r2SCAN predicts that the (110) surface of ruthenium palladium arsenide RuPdAs (F-43m, no. 216) (thickness t = 10.1 Å) has a D(E) averaged from about 0.2 eV below to about 0.2 eV above EF of 0.575 states/eV per atom.
PBEsol gives the (100) surface of barium indium germanide Ba3In2Ge2 (Immm, no. 71) (thickness t = 11.2 Å) a work function of 3.18 eV.
HSE06 predicts that a S atom occupying a Sb lattice site in strontium manganese antimonide SrMn2Sb2 (P-3m1, no. 164) (substitution level 1/12) (remark: doubtful: it includes the strain energy of another functional's geometry) has a substitution energy E_sub of -0.28 eV.
HSE12s gives a neutral Y-site vacancy in yttrium ruthenium iridium silicide YRuIrSi2 (I-4m2, no. 119) (supercell size: 25 atoms) a D(E) averaged from about 0.4 eV below to about 0.4 eV above EF of 0.315 states/eV per atom.
r2SCAN gives KCO2H(100) (Cmcm, no. 63) (thickness t = 8.8 Å) a distance between the top and bottom atomic planes of the slab of 7.964 Å and a min. internuclear distance of 1.109 Å.
r2SCAN predicts that Ga3NAsSb(100) (Imm2, no. 44) (thickness t = 11.2 Å) (remark: doubtful: the gap is so narrow that the bands may be crossed or inverted) has a calculated direct gap Eg,dir of 0.176 eV.
PBEsol gives the magnesium beryllium selenide MgBeSe2 (I-42d, no. 122) a me* of 0.38 m_0.
r2SCAN gives the (110) surface of cesium cobalt hydride Cs3CoH6 (Fm-3m, no. 225) (thickness t = 9.3 Å) an electron affinity χ of 1.30 eV.